Simulation summary

Compound	Space group	Case	Theory	Remark	Result
Pb2HfTiO6	P4/mmm, no. 123	at 10 GPa	PBE0	-	calculated band gap 3.50 eV
HfZrSe4	-	2D sheet, +2.4% uniaxial strain in its plane, at right angles to a shortest lattice vector	PBE	-	ionization potential 5.48 eV
Sn9Si3O16	C222, no. 21	-	PBEsol	doubtful	electron effective mass 0.47 m_e
Cs6OI4	R-3c	-	PBE	-	formation energy -1.50 eV/atom